{"formula": "SrRhBi₂", "sg": "Cmcm", "xc": "r²SCAN+rVV10", "plasma frequency [eV]": 3.07, "square root of the mean-square Fermi velocity [×10⁵ m/s]": 5.08, "resistivity–mean free path product (ρλ) [×10⁻¹⁶ Ω m²]": 28.8, "ωp,min [eV]": 2.16, "ωp,max [eV]": 4.03, "figure of merit ρλ along the optimal transport axis [×10⁻¹⁶ Ω m²]": 18.7}
{"formula": "Ca₂Pt₄Al₃Si", "sg": "P4̄m2", "xc": "r2SCAN", "plasma frequency [eV]": 3.88, "square root of the mean-square Fermi velocity [×10⁵ m/s]": 4.95, "resistivity–mean free path product (ρλ) [×10⁻¹⁶ Ω m²]": 17.0, "ωp,min [eV]": 2.83, "ωp,max [eV]": 4.31, "figure of merit ρλ along the optimal transport axis [×10⁻¹⁶ Ω m²]": 13.8}
{"formula": "YSc₂Ni₉", "sg": "R3̄m", "xc": "r2SCAN", "plasma frequency [eV]": 2.80, "square root of the mean-square Fermi velocity [×10⁵ m/s]": 2.20, "resistivity–mean free path product (ρλ) [×10⁻¹⁶ Ω m²]": 16.2, "ωp,min [eV]": 2.37, "ωp,max [eV]": 2.99, "figure of merit ρλ along the optimal transport axis [×10⁻¹⁶ Ω m²]": 14.4}
{"formula": "Chevrel-phase CeMo₆Se₈", "sg": "R3̄", "xc": "r2SCAN", "plasma frequency [eV]": 0.99, "square root of the mean-square Fermi velocity [×10⁵ m/s]": 1.16, "resistivity–mean free path product (ρλ) [×10⁻¹⁶ Ω m²]": 64.3, "ωp,min [eV]": 0.81, "ωp,max [eV]": 1.27, "figure of merit ρλ along the optimal transport axis [×10⁻¹⁶ Ω m²]": 41.5}
{"formula": "NbMnRuGe", "sg": "F4̄3m", "xc": "r2SCAN", "plasma frequency [eV]": 1.01, "square root of the mean-square Fermi velocity [×10⁵ m/s]": 3.22, "resistivity–mean free path product (ρλ) [×10⁻¹⁶ Ω m²]": 161}
{"formula": "SmCo₁₂B₆", "sg": "R3̄m", "xc": "r2SCAN", "plasma frequency [eV]": 2.75, "square root of the mean-square Fermi velocity [×10⁵ m/s]": 2.23, "resistivity–mean free path product (ρλ) [×10⁻¹⁶ Ω m²]": 17.3, "ωp,min [eV]": 2.44, "ωp,max [eV]": 2.89, "figure of merit ρλ along the optimal transport axis [×10⁻¹⁶ Ω m²]": 17.1}
{"formula": "SrCa₁₉", "sg": "P4/mmm", "xc": "r2SCAN", "plasma frequency [eV]": 3.84, "square root of the mean-square Fermi velocity [×10⁵ m/s]": 4.35, "resistivity–mean free path product (ρλ) [×10⁻¹⁶ Ω m²]": 15.6, "ωp,min [eV]": 3.65, "ωp,max [eV]": 3.93, "figure of merit ρλ along the optimal transport axis [×10⁻¹⁶ Ω m²]": 15.0}
{"formula": "In₁₄SnSb", "sg": "Amm2", "xc": "r2SCAN", "plasma frequency [eV]": 6.43, "square root of the mean-square Fermi velocity [×10⁵ m/s]": 9.57, "resistivity–mean free path product (ρλ) [×10⁻¹⁶ Ω m²]": 12.4, "ωp,min [eV]": 5.35, "ωp,max [eV]": 7.26, "figure of merit ρλ along the optimal transport axis [×10⁻¹⁶ Ω m²]": 9.82}
{"formula": "La₃AuC", "sg": "C2/m", "xc": "r2SCAN", "plasma frequency [eV]": 1.26, "square root of the mean-square Fermi velocity [×10⁵ m/s]": 1.87, "resistivity–mean free path product (ρλ) [×10⁻¹⁶ Ω m²]": 64.1, "ωp,min [eV]": 0.96, "ωp,max [eV]": 1.44, "figure of merit ρλ along the optimal transport axis [×10⁻¹⁶ Ω m²]": 48.0}
{"formula": "La₃O₄Te", "sg": "P4/mmm", "xc": "r2SCAN", "plasma frequency [eV]": 2.56, "square root of the mean-square Fermi velocity [×10⁵ m/s]": 4.38, "resistivity–mean free path product (ρλ) [×10⁻¹⁶ Ω m²]": 39.9, "ωp,min [eV]": 0.15, "ωp,max [eV]": 3.14, "figure of merit ρλ along the optimal transport axis [×10⁻¹⁶ Ω m²]": 26.6}
{"formula": "V₂RhGe", "sg": "P2₁/m", "xc": "r2SCAN", "plasma frequency [eV]": 3.21, "square root of the mean-square Fermi velocity [×10⁵ m/s]": 2.69, "resistivity–mean free path product (ρλ) [×10⁻¹⁶ Ω m²]": 14.5, "ωp,min [eV]": 2.77, "ωp,max [eV]": 3.63, "figure of merit ρλ along the optimal transport axis [×10⁻¹⁶ Ω m²]": 12.6}
{"formula": "La₄AuSeS₂", "sg": "P2/m", "xc": "r²SCAN+rVV10", "plasma frequency [eV]": 2.71, "square root of the mean-square Fermi velocity [×10⁵ m/s]": 3.01, "resistivity–mean free path product (ρλ) [×10⁻¹⁶ Ω m²]": 22.6, "ωp,min [eV]": 2.40, "ωp,max [eV]": 3.21, "figure of merit ρλ along the optimal transport axis [×10⁻¹⁶ Ω m²]": 17.1}